{"compound": "Cr2S3 (chromium(III) sulfide)", "space_group": "R-3", "method": "r2SCAN meta-GGA", "magnetic moment [Bohr magnetons per atom]": 0.00}